r2SCAN+rVV10 run on unsupported (011) nanosheet comprising 8 cationic layers of antipolar Pbca-Hf0.5Zr0.5O2, indexing cell: 10.0 × 5.2 × 5.1 Å, cation order: alternating Hf/Zr planes, H2O coverage: 3 per 73 Å² cell on each face (remark: not checked against measurements; sensitive to the arrangement of H) finished: spacing between cation layers 7 and 8 (counted from the face with the higher vacuum level) = 1.745 Å